Simulation summary

## amorphous SiO2 with 4.1 OH/nm², reaction O-H* + Ru(EtCp)2 → O-Ru(EtCp)* + EtCpH (Ru(EtCp)2 = bis(ethylcyclopentadienyl)ruthenium) at a full inhibitor layer of CF3COOH (bound by CF3COOH + OH* → C2O2F3* + H2O; 3.4 per nm²), less one molecule per cell,, 1.45 nm² periodic slab, gas held at 10 Pa
transition-state theory on optB88-vdW//r2SCAN+rVV10 results
remark: not checked against measurements; an unconfirmed saddle; one patch of a glass that a learned potential made; the slab has a lower form; with estimated vibrations
Arrhenius activation energy for reaction from the adsorbed state (250 °C): 2.46 eV
log10 of the rate constant from the adsorbed state in s⁻¹ at 250 °C: -12.7
lg(k_rev/s⁻¹), T = 250 °C: 6.5
log10 of the reaction probability at 250 °C: -21.0

## electron-attachment-induced fragmentation of vapor-phase ZrCl3(OAc) into ZrCl2(OAc)⁻ and neutral Cl
ωB97M-V//ωB97X-D3(BJ) results
remark: not checked against measurements; a ground state's spin is unsure; spin-contaminated
thermodynamic energy threshold E_thr at 0 K: 3.71 eV